formula	symmetry	case	theory	remark	ΔE<sub>sub</sub> [eV]
hexagonal Ga2S3	P61	Ge substituting for S (site 3 of 3), 1 in 18	HSE06	doubtful: it includes the strain energy of another functional's geometry	2.15
Sr2Pt3AuGa4	C222	Al substituting for Ga (site 2 of 3), 1 in 12	r²SCAN+SOC	doubtful: it includes the strain energy of another functional's geometry	-0.31
K<sub>2</sub>YScTe<sub>4</sub>	#10	I incorporated on the Te sublattice (next to 3 K, 1 Sc and 2 Y), substituted fraction x = 1/16	PBEsol	-	0.02
Hf<sub>3</sub>Ge<sub>2</sub>	#127	Li incorporated on the Hf sublattice (4-fold site), substituted fraction x = 1/18	r²SCAN+rVV10	doubtful: it includes the strain energy of another functional's geometry	1.26
MgSc<sub>2</sub>Al<sub>9</sub>	#123	Hf incorporated on the Sc sublattice, substituted fraction x = 1/8	LDA	doubtful: it includes the strain energy of another functional's geometry	0.33
open-framework silicon (Si24)	#63	substitutional Co dopant (site 1 of 3), substituted fraction x = 1/60	PBEsol	-	1.91
Rh<sub>2</sub>PtIn	#123	Cd incorporated on the In sublattice, substituted fraction x = 1/8	PBEsol	-	0.83
BiAs2S4	P1	Te substituting for As (site 4 of 4), 1 in 8	HSE06	doubtful: it includes the strain energy of another functional's geometry	0.79
SrB2MnO6	R-3	Se substituting for O, 1 in 24	PBEsol	-	4.69
stannite Cu<sub>2</sub>CdSnTe<sub>4</sub>	-	Ag incorporated on the Cu sublattice, substituted fraction x = 1/8	HSE06	doubtful: it includes the strain energy of another functional's geometry	0.14
Ba<sub>2</sub>V<sub>5</sub>O<sub>9</sub>	#123	N incorporated on the O sublattice (site 4 of 4), substituted fraction x = 1/18	PBEsol	-	2.88
orthorhombic copper germanium selenide	-	Sn incorporated on the Se sublattice (next to 2 Cu and 2 Ge), substituted fraction x = 1/15	r²SCAN+rVV10	-	1.01